Computed values

compound	space group	system	functional	distance from the Au atom to its nearest neighbour, N (charge +2) [Å]	displacement of the Au atom from the lattice site (charge +2) [Å]	distance from the Au atom to its nearest neighbour, N (charge 0) [Å]	displacement of the Au atom from the lattice site (charge 0) [Å]	distance from the Au atom to its nearest neighbour, N (charge -2) [Å]	displacement of the Au atom from the lattice site (charge -2) [Å]
α-silicon nitride	P31c, #159	point defect Au_Si, on the 6c site with 4 N neighbours at a mean 1.74 Å	DFT (r2SCAN)	1.91	0.32	2.00	0.34	2.02	0.44